Calculated properties

crystal; space group; system; theory; lattice constant a [Å]; unit cell dimension c [Å]; average distance from the impurity site to the 6 nearest atoms [Å]; change in cell volume per atom [%]
Ti4InGeN2; P-6m2; sulfur substitutional on nitrogen (SN), 1 in 8; r²SCAN; 3.105; 13.39; 2.279; 3.310